First-principles data

Task: estimate the DFT (PBE) result for Cd2SeTe in P-4m2.
Answer: lattice constant a 4.543 Å, lattice constant c 6.398 Å, density 5.425 g/cm³ and mean distance to the nearest neighbour 2.748 Å

Q: What does DFT-LDA give for ZrTiO4 in Cmmm (+1.2% biaxial strain in the (001) plane)?
A: The lattice constant a is 6.672 Å, the lattice constant b is 6.734 Å, the lattice constant c is 3.065 Å, the density is 4.899 g/cm³, the mean distance to the nearest neighbour is 1.982 Å and the shortest distance from Ti to its first shell of neighbours is 1.958 Å.
Experiment gives unstrained ZrTiO4 (orthorhombic, Pbcn) a density of 5.15 g/cm³ (theoretical density from unit cell).

Task: estimate the DFT (PBEsol) result for AlBAs2 in Cm ((001) in-plane biaxial strain of +1%).
Answer: lattice constant a 14.80 Å, lattice constant b 3.477 Å, lattice constant c 10.73 Å, density 4.092 g/cm³, mean distance to the nearest neighbour 2.148 Å and shortest distance from As to its first shell of neighbours 1.962 Å

Task: estimate the DFT (PBEsol) result for Cd3In2SnO8 in Cm ((010) in-plane biaxial strain of +0.8%).
Answer: lattice constant a 18.54 Å, lattice constant b 3.448 Å, lattice constant c 6.333 Å, density 6.720 g/cm³, mean distance to the nearest neighbour 2.114 Å and shortest distance from Cd to its first shell of neighbours 2.143 Å